Simulation summary

We ran PBEsol+DMFT on anti-CdI2-type Ti2O (P-3m1) (-2% uniaxial strain along [1-100]) and found that its largest lasting moment of a d shell in the paramagnet is 0.056 μB, its largest instantaneous moment of a d shell is 1.575 μB and its mass enhancement of the quasiparticles is 1.219.
We ran PBEsol+DMFT on NbAl (Cm) and found that its largest lasting moment of a d shell in the paramagnet is 0.117 μB, its largest instantaneous moment of a d shell is 1.753 μB and its mass enhancement of the quasiparticles is 1.110.
We ran PBEsol+DMFT on Ti3TaC (Pm-3m, cubic) and found that its largest lasting moment of a d shell in the paramagnet is 0.114 μB, its largest instantaneous moment of a d shell is 1.573 μB and its mass enhancement of the quasiparticles is 1.141.
When RuC2 (Immm, orthorhombic) is calculated with PBEsol+DMFT, the largest lasting moment of a d shell in the paramagnet is 0.050 μB, the largest instantaneous moment of a d shell is 1.419 μB and the mass enhancement of the quasiparticles is 1.075.
We ran PBEsol+DMFT on ZrTiSnS6 (P3m1) and found that its largest lasting moment of a d shell in the paramagnet is 0.022 μB and its largest instantaneous moment of a d shell is 1.416 μB.
We ran PBEsol+DMFT on Ti2IClBr4 (Pm, monoclinic) (fixed Zr2IClBr4 cell) and found that its largest lasting moment of a d shell in the paramagnet is 0.799 μB, its largest instantaneous moment of a d shell is 1.509 μB and its mass enhancement of the quasiparticles is 2.085.
When FeNi2MgN (P4/mmm) is calculated with PBEsol+DMFT, the largest lasting moment of a d shell in the paramagnet is 1.962 μB and the largest instantaneous moment of a d shell is 2.348 μB.
We ran PBEsol+DMFT on RuCo2Ag (P3m1, trigonal) (P = 9 GPa) and found that its largest lasting moment of a d shell in the paramagnet is 0.981 μB, its largest instantaneous moment of a d shell is 1.685 μB and its mass enhancement of the quasiparticles is 2.228.
When magnesium metavanadate (C2/m, monoclinic) (under biaxial strain of -2.4% in the (010) plane, other dimensions fixed) is calculated with PBEsol+DMFT, the largest lasting moment of a d shell in the paramagnet is 0.089 μB and the largest instantaneous moment of a d shell is 1.462 μB.
We ran PBEsol+DMFT on KRhS2 (R-3m, rhombohedral) and found that its largest lasting moment of a d shell in the paramagnet is 0.000 μB and its largest instantaneous moment of a d shell is 1.162 μB.
When MgTiTeO6 (P312, trigonal) is calculated with PBEsol+DMFT, the largest lasting moment of a d shell in the paramagnet is 0.014 μB and the largest instantaneous moment of a d shell is 1.142 μB.
We ran PBEsol+DMFT on TiSi3C4 (Amm2, orthorhombic) (under uniaxial strain of +1.5% in the [010] direction) and found that its largest lasting moment of a d shell in the paramagnet is 0.024 μB and its largest instantaneous moment of a d shell is 1.435 μB.